Calculated properties

compound	space group	system	theory	remark	result
monoclinic ZrO2	P21/c	Mg on Zr's site next to a vacancy of O, charge -2, on the O site with 4 Zr at 2.15 to 2.27 Å, atom: Zr with 6 O at 2.09 to 2.22 Å, 2.1 Å from the defect	DFT (r2SCAN)	the vacancy's electrons may be shared out unevenly	net Bader charge on Zr in the ground state 2.11 e; defect-induced change in the Bader charge on zirconium -0.55 e
hydroxylated anatase TiO₂(001) surface (4.7 terminal OH/nm²)	-	Zr atom (in C8H26N4Zr; bonded to 4 N, and to 2 O of the surface) of reacted Zr(NMe2)4 (turned into C8H26N4Zr (with H2 from the slab, on O)), coverage 0.78 per nm²	r2SCAN on r2SCAN+rVV10 geometries	the real surface's full reconstruction is left out; other products may be lower	net Bader charge of the zirconium atom in the ground state 2.49 e; final-state partial charge on Zr from Bader analysis, including the charge of the core hole 2.44 e; number of electrons gained by the adsorbate on core-hole formation from Bader analysis, which overestimates the charge transfer 0.27